DFT results

crystal & case & method & remark & result \\
\hline
gaseous FeH(CO) & name: carbonylhydridoiron & ωB97M-V//ωB97X-D3(BJ) & - & energy change of the cation on relaxation from the neutral geometry -0.81 eV \\
gaseous AsF2Cl & name: chlorodifluoroarsine & ωB97M-V//ωB97X-D3(BJ) & - & energy change of the cation on relaxation from the neutral geometry -0.36 eV \\
gaseous ReOF & name: fluorooxorhenium & ωB97M-V//ωB97X-D3(BJ) & - & energy change of the cation on relaxation from the neutral geometry -0.06 eV; anion energy change on optimisation from the neutral molecule's geometry -0.28 eV \\
gaseous CoCl2(AsH3) & name: (arsine)dichlorocobalt & ωB97M-V//ωB97X-D3(BJ) & a ground state's spin is unsure & energy change of the cation on relaxation from the neutral geometry -0.25 eV \\
gaseous W(OMe) & name: methoxotungsten & ωB97M-V//ωB97X-D3(BJ) & a ground state's spin is unsure & energy change of the cation on relaxation from the neutral geometry -0.06 eV; anion energy change on optimisation from the neutral molecule's geometry -0.20 eV \\
gaseous Zn(NMe2) & name: (dimethylamido)zinc & ωB97M-V//ωB97X-D3(BJ) & - & energy change of the cation on relaxation from the neutral geometry -0.23 eV; anion energy change on optimisation from the neutral molecule's geometry -0.14 eV \\
gaseous BMe2(NH2) & name: aminodimethylborane & ωB97M-V//ωB97X-D3(BJ) & - & energy change of the cation on relaxation from the neutral geometry -0.75 eV \\
gaseous ZnEt(nPr) & name: ethyl(propyl)zinc & ωB97M-V//ωB97X-D3(BJ) & - & energy change of the cation on relaxation from the neutral geometry -0.44 eV \\
gaseous [MgBr2]2 & name: magnesium dibromide dimer & ωB97M-V//ωB97X-D3(BJ) & - & energy change of the cation on relaxation from the neutral geometry -0.89 eV; energy of the relaxed, rearranged anion relative to the anion at the neutral geometry -1.11 eV \\
gaseous Fe(CO)4(PH3) & name: tetracarbonyl(phosphine)iron & ωB97M-V//ωB97X-D3(BJ) & - & energy change of the cation on relaxation from the neutral geometry -0.93 eV \\
gaseous SnCl3(NC4H8) & name: trichloro(pyrrolidino)tin & ωB97M-V//ωB97X-D3(BJ) & the ion is at best metastable & energy change of the cation on relaxation from the neutral geometry -0.88 eV \\
gaseous Al(allyl) & name: (allyl)aluminium & ωB97M-V//ωB97X-D3(BJ) & - & ΔE_relax (cation, neutral geometry → rearranged cation geometry) -0.63 eV \\
gaseous GaCl3(CO) & name: carbonyltrichlorogallium & ωB97M-V//ωB97X-D3(BJ) & - & energy change of the cation on relaxation from the neutral geometry -0.78 eV; anion energy change on optimisation from the neutral molecule's geometry -1.68 eV \\
gaseous Ru(allyl)Cl(CO) & name: (allyl)(carbonyl)chlororuthenium & ωB97M-V//ωB97X-D3(BJ) & - & energy change of the cation on relaxation from the neutral geometry -0.33 eV; anion energy change on optimisation from the neutral molecule's geometry -0.96 eV \\
gaseous VS & name: vanadium monosulfide & ωB97M-V//ωB97X-D3(BJ) & spin-contaminated & energy change of the cation on relaxation from the neutral geometry -0.02 eV \\
gaseous RuO(OH)2 & name: dihydroxooxoruthenium & ωB97M-V//ωB97X-D3(BJ) & a ground state's spin is unsure & energy change of the cation on relaxation from the neutral geometry -0.35 eV; anion energy change on optimisation from the neutral molecule's geometry -0.17 eV \\
gaseous RhI2 & name: rhodium diiodide & ωB97M-V//ωB97X-D3(BJ) & a ground state's spin is unsure & ΔE_relax (cation, neutral geometry → rearranged cation geometry) -0.53 eV; anion energy change on optimisation from the neutral molecule's geometry -0.12 eV \\
gaseous As(vinyl)2 & name: divinylarsenic & ωB97M-V//ωB97X-D3(BJ) & - & energy change of the cation on relaxation from the neutral geometry -0.09 eV; anion energy change on optimisation from the neutral molecule's geometry -0.08 eV \\
gaseous PBr & name: phosphorus monobromide & ωB97M-V//ωB97X-D3(BJ) & - & energy change of the cation on relaxation from the neutral geometry -0.16 eV; anion energy change on optimisation from the neutral molecule's geometry -0.14 eV \\
gaseous SiF(NMe2)3 & name: tris(dimethylamino)fluorosilane & ωB97M-V//ωB97X-D3(BJ) & - & energy change of the cation on relaxation from the neutral geometry -0.77 eV \\
gaseous HfCl3Br & name: bromotrichlorohafnium & ωB97M-V//ωB97X-D3(BJ) & - & energy change of the cation on relaxation from the neutral geometry -0.50 eV; anion energy change on optimisation from the neutral molecule's geometry -0.60 eV \\
gaseous Se(SiH3)Cl & name: chloro(silyl)selenium & ωB97M-V//ωB97X-D3(BJ) & - & energy change of the cation on relaxation from the neutral geometry -0.26 eV; anion energy change on optimisation from the neutral molecule's geometry -1.44 eV \\
gaseous Al(SiH3)3 & name: tris(silyl)aluminium & ωB97M-V//ωB97X-D3(BJ) & - & energy change of the cation on relaxation from the neutral geometry -0.86 eV; anion energy change on optimisation from the neutral molecule's geometry -0.30 eV \\
gaseous As(vinyl) & name: vinylarsenic & ωB97M-V//ωB97X-D3(BJ) & - & energy change of the cation on relaxation from the neutral geometry -0.07 eV; anion energy change on optimisation from the neutral molecule's geometry -0.05 eV \\